Calculated properties

A Ga atom (bonded to 4 O at 1.80 to 1.86 Å) (the lower in coupling of 2 such) in amorphous In-Ga-Zn oxide (In:Ga:Zn = 1:3:2) (defect-free, quenched sample 6) was studied in LAK on r2SCAN geometries (remark: such values missed their lab check; a learned potential made the glass), where its ⁷¹Ga quadrupolar coupling constant C_Q equals -10.3 MHz.
A Ga atom (bonded to 4 O; 3.47 Å from the defect) at an O vacancy (charge 0; the missing O was bonded to 1 In and 2 Ga; nearest metals In at 1.3 Å, Ga at 1.6 Å, In at 3.5 Å, Ga at 3.5 Å and Ga at 3.5 Å) in non-crystalline In-Ga oxide of metal composition In:Ga = 1:1 was studied in LAK on r2SCAN geometries (remark: such values missed their lab check; a learned potential made the glass; includes a lasting rearrangement of the glass; the sign means little, as η is near 1), where its ⁷¹Ga quadrupolar coupling constant C_Q equals -9.9 MHz.
Within LAK on r2SCAN geometries, a Ga atom (bonded to 4 O at 1.80 to 1.88 Å) in amorphous oxide with a metal composition of In:Ga:Zn = 2:1:2 (defect-free, melt-quenched sample 7) (remark: such values missed their lab check; a learned potential made the glass) is found to have a ⁷¹Ga quadrupolar coupling constant C_Q of -15.6 MHz.
Within HSE06 on r2SCAN geometries, a Ga atom (bonded to 4 O; 1.90 Å from the defect) at an O vacancy (charge +2; the missing O was bonded to 2 Ga and 1 Zn; nearest metals Ga at 1.9 Å, Ga at 2.1 Å, Zn at 2.5 Å, Ga at 3.4 Å and Ga at 3.5 Å) in amorphous Ga-Zn oxide (Ga:Zn = 2:1) (remark: such values missed their lab check; a learned potential made the glass) is found to have a ⁷¹Ga quadrupolar coupling constant C_Q of 17.8 MHz.
A Ga atom (bonded to 4 O; 2.83 Å from the defect) at an O vacancy with one H 3.4 Å away (charge +1; as H on metal; the missing O was bonded to 1 In and 3 Ga; the metals nearest to the vacant site are Ga at 1.8 Å, Ga at 2.0 Å, Ga at 2.2 Å, In at 2.7 Å and Ga at 3.3 Å) in non-crystalline In-Ga oxide of metal composition In:Ga = 1:2 was studied in LAK on r2SCAN geometries (remark: such values missed their lab check; a learned potential made the glass), where its ⁷¹Ga quadrupolar coupling constant C_Q equals 29.4 MHz.
A Ga atom (bonded to 5 O; 3.89 Å from the defect) at interstitial H (charge -1; as H on metal; nearest metals Ga at 1.5 Å, Ga at 2.5 Å, Ga at 2.8 Å, Ga at 3.2 Å and Ga at 3.4 Å) in amorphous-phase Ga2O3 was studied in HSE06 on r2SCAN geometries (remark: such values missed their lab check; a learned potential made the glass; usually not the lowest form at this charge), where its ⁷¹Ga quadrupolar coupling constant C_Q equals -23.0 MHz.
A Ga atom (bonded to 5 O; 2.72 Å from the defect) at interstitial H (charge -1; as H on metal; nearest metals In at 1.8 Å, Ga at 2.2 Å, Ga at 2.5 Å, Ga at 2.7 Å and In at 2.8 Å) in amorphous oxide with a metal composition of In:Ga:Zn = 1:4:1 was studied in LAK on r2SCAN geometries (remark: such values missed their lab check; a learned potential made the glass; usually not the lowest form at this charge; includes a lasting rearrangement of the glass), where its ⁷¹Ga quadrupolar coupling constant C_Q equals -8.7 MHz.
A Ga atom (bonded to 4 O; 3.07 Å from the defect) at interstitial H (charge -1; as H on metal; nearest metals In at 1.7 Å, Ga at 2.3 Å, Ga at 2.7 Å, Ga at 2.9 Å and Ga at 3.0 Å) in amorphous In-Ga oxide (In:Ga = 1:5) was studied in r2SCAN (remark: such values missed their lab check; a learned potential made the glass; usually not the lowest form at this charge; includes a lasting rearrangement of the glass), where its ⁷¹Ga quadrupolar coupling constant C_Q equals 21.5 MHz and its quadrupolar asymmetry equals 0.85.
A Ga atom (bonded to 4 O; 3.49 Å from the defect) at an O vacancy (charge 0; the missing O was bonded to 3 Zn; nearest metals Zn at 1.6 Å, Zn at 1.7 Å, Zn at 2.1 Å, Zn at 3.0 Å and Zn at 3.0 Å) in amorphous In-Ga-Zn oxide (In:Ga:Zn = 1:1:4) was studied in r2SCAN (remark: such values missed their lab check; a learned potential made the glass), where its ⁷¹Ga quadrupolar coupling constant C_Q equals -12.0 MHz and its quadrupolar asymmetry equals 0.65.
Within LAK on r2SCAN geometries, a Ga atom (bonded to 4 O; 3.82 Å from the defect) at an O vacancy (charge 0; the missing O was bonded to 2 Ga and 1 Zn; nearest metals Ga at 1.6 Å, Ga at 1.7 Å, Zn at 2.7 Å, Ga at 3.4 Å and Zn at 3.5 Å) in amorphous oxide with a metal composition of In:Ga:Zn = 2:3:1 (remark: such values missed their lab check; a learned potential made the glass) is found to have a ⁷¹Ga quadrupolar coupling constant C_Q of 12.3 MHz.
A Ga atom (bonded to 4 O; to 5 O without the defect; 3.92 Å from the defect) at an O vacancy with one H 6.8 Å away (charge +1; as H on metal; the missing O was bonded to 2 In, 1 Ga and 1 Zn; the metals nearest to the vacant site are Zn at 1.9 Å, In at 1.9 Å, Ga at 2.3 Å, In at 2.5 Å and In at 3.4 Å) in amorphous oxide with a metal composition of In:Ga:Zn = 3:2:1 was studied in LAK on r2SCAN geometries (remark: such values missed their lab check; a learned potential made the glass; includes a lasting rearrangement of the glass), where its ⁷¹Ga quadrupolar coupling constant C_Q equals -10.6 MHz.
A Ga atom (bonded to 5 O; 3.57 Å from the defect) at an O vacancy holding one H (charge +1; as H on metal; the missing O was bonded to 3 Ga; nearest metals Ga at 1.8 Å, Ga at 1.8 Å, Ga at 2.0 Å, Zn at 2.9 Å and Ga at 3.0 Å) in non-crystalline Ga-Zn oxide of metal composition Ga:Zn = 5:1 was studied in LAK on r2SCAN geometries (remark: such values missed their lab check; a learned potential made the glass), where its ⁷¹Ga quadrupolar coupling constant C_Q equals 20.2 MHz.
Within HSE06 on r2SCAN geometries, a Ga atom (bonded to 4 O; 3.04 Å from the defect) at an O vacancy holding one H (charge -1; as H on metal; the missing O was bonded to 1 Ga and 2 Zn; nearest metals Zn at 1.5 Å, Ga at 1.6 Å, Zn at 1.9 Å, Ga at 3.2 Å and Zn at 3.2 Å) in non-crystalline Ga-Zn oxide of metal composition Ga:Zn = 1:2 (remark: such values missed their lab check; a learned potential made the glass; metals trap two of the electrons, and in HSE06 such forms are almost never as stable as charge +1) is found to have a ⁷¹Ga quadrupolar coupling constant C_Q of 11.9 MHz.
A Ga atom (bonded to 4 O; 3.60 Å from the defect) at an O vacancy holding one H (charge +1; as H on metal; the missing O was bonded to 4 In; nearest metals In at 2.2 Å, In at 2.2 Å, In at 2.5 Å, In at 2.6 Å and Ga at 3.6 Å) in non-crystalline In-Ga oxide of metal composition In:Ga = 2:1 was studied in LAK on r2SCAN geometries (remark: such values missed their lab check; a learned potential made the glass), where its ⁷¹Ga quadrupolar coupling constant C_Q equals 8.5 MHz.
A Ga atom (bonded to 4 O at 1.81 to 1.90 Å) (the higher in coupling of 2 such) in amorphous Ga-Zn oxide (Ga:Zn = 1:1) (defect-free, quenched sample 4) was studied in r2SCAN with semicore states (remark: such values missed their lab check; a learned potential made the glass), where its ⁷¹Ga quadrupolar coupling constant C_Q equals 20.3 MHz.
Within HSE06 on r2SCAN geometries, a Ga atom (bonded to 4 O; 1.93 Å from the defect) at an O vacancy with one H 4.3 Å away (charge +1; as H on metal; the missing O was bonded to 2 In and 1 Ga; the metals nearest to the vacant site are Ga at 1.9 Å, In at 2.4 Å, In at 2.9 Å, Zn at 3.3 Å and Zn at 4.0 Å) in a-InGaZnO4 (low density, 4.75 g/cc) (remark: such values missed their lab check; a learned potential made the glass) is found to have a ⁷¹Ga quadrupolar coupling constant C_Q of 21.2 MHz.
Within LAK on r2SCAN geometries, a Ga atom (bonded to 4 O at 1.82 to 1.89 Å) (the 3rd highest in coupling of 3 such) in amorphous oxide with a metal composition of In:Ga:Zn = 1:2:1 (defect-free, melt-quenched sample 6) (remark: such values missed their lab check; a learned potential made the glass) is found to have a ⁷¹Ga quadrupolar coupling constant C_Q of -15.0 MHz.
Within HSE06 on r2SCAN geometries, a Ga atom (neighbours O at 1.82, 1.83 and 1.90 Å; H at 1.70 Å; nearest metal Zn at 3.08 Å; 1.7 Å from the defect) at an O vacancy holding one H (charge +1; as H on metal; the missing O was bonded to 1 Ga and 2 Zn; nearest metals Zn at 1.8 Å, Ga at 1.8 Å, Ga at 2.8 Å, Zn at 2.9 Å and Zn at 3.4 Å) in amorphous In-Ga-Zn oxide (In:Ga:Zn = 1:3:6) (remark: such values missed their lab check; a learned potential made the glass) is found to have a ⁷¹Ga quadrupolar coupling constant C_Q of -19.0 MHz and a quadrupolar asymmetry of 0.78.
A Ga atom (bonded to 4 O; 3.82 Å from the defect) at an O vacancy with one H 2.3 Å away (charge -1; as H on metal; the missing O was bonded to 4 In; the metals nearest to the vacant site are Ga at 1.6 Å, In at 2.2 Å, In at 2.3 Å, In at 2.6 Å and In at 3.7 Å) in amorphous In-Ga oxide (In:Ga = 3:1) was studied in LAK on r2SCAN geometries (remark: such values missed their lab check; a learned potential made the glass; it may ionize in a larger cell; metals trap two of the electrons, and in HSE06 such forms are almost never as stable as charge +1), where its ⁷¹Ga quadrupolar coupling constant C_Q equals 25.3 MHz.